Simulation summary

Within r²SCAN, scheelite-type AgTcO4 (I41/a) is found to have a formation energy per atom of -1.23 eV per atom. Within r²SCAN, rhombohedral lithium zinc nitride (LiZn₄N₃) (#166) is found to have a theoretical band-gap energy of 0.00 eV.